Calculated properties

rocksalt MgO, substitutional chlorine impurity at the oxygen site (Cl_O), in the q = +1 charge state; HSE06 (partly with r2SCAN force constants) + T-matrix (remark: not checked against measurements; the defect's scattering is probably a little low; a charged defect's resonance can depend on the cell's size); lowest resonant phonon-scattering frequency (sharp or broad, from the scattering phase shifts) 7.1 THz
ZnInGaO4 (R3m), Ti on In's site, ordered model, charge +1; HSE06 (partly with r2SCAN force constants) + T-matrix (remark: not checked against measurements; the defect's scattering is probably a little low; a charged defect's resonance can depend on the cell's size; the real, disordered material conducts heat much less well); lowest resonant phonon-scattering frequency (sharp or broad, from the scattering phase shifts) 2.6 THz
zinc-blende GeSi (F-43m), interstitial Ni, ordered model, neutral; r2SCAN + T-matrix (remark: not checked against measurements; the real, disordered material conducts heat much less well; rough, as an atom is too loosely held to be harmonic); lowest resonant phonon-scattering frequency (sharp or broad, from the scattering phase shifts) 1.7 THz
4H-SiC, substitutional copper impurity at the carbon site (Cu_C), neutral defect at the carbon k site in 4H, 3 unpaired spins; PBEsol (partly with r2SCAN force constants) + T-matrix (remark: not checked against measurements; leaves out scattering by the defect's spin or reorientation; from a small supercell, whose images affect the defect strongly); lowest resonant phonon-scattering frequency (sharp or broad, from the scattering phase shifts) 3.8 THz
zincblende GaAs (#216), substitutional gold impurity at the gallium site (Au_Ga), neutral charge state, spin magnetic moment 2 μ_B; HSE06 (partly with r2SCAN force constants) + T-matrix (remark: not checked against measurements; leaves out scattering by the defect's spin or reorientation; rough, as its electronic state depends on the k-points); lowest resonant phonon-scattering frequency (sharp or broad, from the scattering phase shifts) 1.2 THz
cubic AlSb, copper interstitial defect (Cu_i), in the q = +1 charge state; PBEsol (partly with r2SCAN force constants) + T-matrix (remark: not checked against measurements; the defect's scattering is probably a little low; a charged defect's resonance can depend on the cell's size; rough, as an atom is too loosely held to be harmonic); lowest resonant phonon-scattering frequency (sharp or broad, from the scattering phase shifts) 1.3 THz
monoclinic HfO2, V_O, 4-fold coordinated O site, defect charge +2; PBEsol (partly with r2SCAN force constants) + T-matrix (remark: not checked against measurements; the defect's scattering is probably a little low; a charged defect's resonance can depend on the cell's size; the host's anharmonic force constants fit less well than usual; a lower structure may have been missed; this charge state may not be the stable one); lowest resonant phonon-scattering frequency (sharp or broad, from the scattering phase shifts) 5.2 THz
wurtzite AlN (#186), iron interstitial defect (Fe_i), neutral charge state, spin magnetic moment 2 μ_B; PBEsol (partly with r2SCAN force constants) + T-matrix (remark: not checked against measurements; leaves out scattering by the defect's spin or reorientation); lowest resonant phonon-scattering frequency (sharp or broad, from the scattering phase shifts) 3.4 THz
cubic diamond (C), substitutional oxygen atom (O_C), q = -1, 1 unpaired spin; HSE06 (partly with r2SCAN force constants) + T-matrix (remark: not checked against measurements; leaves out scattering by the defect's spin or reorientation; rough, as its spin state depends on the k-points); lowest resonant phonon-scattering frequency (sharp or broad, from the scattering phase shifts) 9.8 THz
diamond cubic Si (#227), substitutional iridium atom (Ir_Si), in the q = +1 charge state; HSE06 (partly with r2SCAN force constants) + T-matrix (remark: not checked against measurements; from a small supercell, whose images affect the defect strongly); lowest resonant phonon-scattering frequency (sharp or broad, from the scattering phase shifts) 2.3 THz
bixbyite In2O3 (#206), copper interstitial defect (Cu_i), in the q = +1 charge state; HSE06 (partly with r2SCAN force constants) + T-matrix (remark: not checked against measurements; the defect's scattering is probably a little low; a charged defect's resonance can depend on the cell's size); lowest resonant phonon-scattering frequency (sharp or broad, from the scattering phase shifts) 1.5 THz
wurtzite BeO, substitutional indium impurity at the beryllium site (In_Be), in the q = +1 charge state; r2SCAN + T-matrix (remark: not checked against measurements; the defect's scattering is probably a little low; a charged defect's resonance can depend on the cell's size); lowest resonant phonon-scattering frequency (sharp or broad, from the scattering phase shifts) 3.5 THz
β-Ga2O3, substitutional cadmium impurity at the gallium site (Cd_Ga), octahedral Ga site, -1 charge state; PBEsol (partly with r2SCAN force constants) + T-matrix (remark: not checked against measurements; the defect's scattering is probably a little low; a charged defect's resonance can depend on the cell's size); lowest resonant phonon-scattering frequency (sharp or broad, from the scattering phase shifts) 2.4 THz
Ge-I, substitutional oxygen atom (O_Ge), -1 charge state, spin 1/2, O relaxed to an interstitial-like position next to its vacated site; r2SCAN + T-matrix (remark: not checked against measurements; leaves out scattering by the defect's spin or reorientation; rough, as an atom is too loosely held to be harmonic); lowest resonant phonon-scattering frequency (sharp or broad, from the scattering phase shifts) 1.1 THz
cubic BAs (#216), chlorine interstitial defect (Cl_i), in the q = +1 charge state; HSE06 (partly with r2SCAN force constants) + T-matrix (remark: not checked against measurements; from a small supercell, whose images affect the defect strongly; rough, as an atom is too loosely held to be harmonic); lowest resonant phonon-scattering frequency (sharp or broad, from the scattering phase shifts) 1.9 THz